DFT results

| compound | symmetry | case | functional | remark | net magnetic moment [μB/atom] | expt. |
|---|---|---|---|---|---|---|
| Co2PdNi | Pmmm | - | PBE | - | 1.17 | - |
| A15-type V3Ge | - | on the lattice of V3Si | rVV10 | - | 0.00 | - |
| Mn3NiLi2O8 | R-3m, #166 | -0.5% biaxial strain in the (0001) plane | LDA+U | not the ground state | 0.79 | unstrained LiNi0.5Mn1.5O4 (alloy, spinel): saturation moment per atom = 0.469 μB (4.2 K) |
| NbTaV2O8 | Immm, #71 | +1.6% uniaxial strain along [001] | rSCAN | - | 0.33 | - |
| FeAgAsCl | R3m, #160 | on the lattice of AgNiAsCl | PBEsol | - | 0.26 | - |
| Ni9PtFeMn | Amm2, #38 | - | PBEsol | - | 0.96 | - |
| CoNaCs2F6 | R-3m, #166 | -0.5% biaxial strain in the (0001) plane | PBEsol | - | 0.40 | - |
| Co2FeAl | Fm-3m | on the lattice of Co2FeSi | PW91 | - | 1.24 | unstrained Co2FeAl (Heusler, Fm-3m): saturation moment per atom = 1.3 μB (polycrystal, 4.2 K, SQUID magnetometry) |
| MnS | Cmc2_1, #36 | -2.25% uniaxial strain along [100], other dimensions held | PBE | - | 0.00 | - |
| VMoS4 | P-3m1, #164 | -0.5% uniaxial strain along [1-100] | PBE+D3(BJ) | - | 0.13 | - |
| VNiLiF6 | P4_2nm, #102 | - | PBE+U | - | 0.00 | - |
| RuNbO4 | Cmmm | - | r2SCAN | - | 0.21 | - |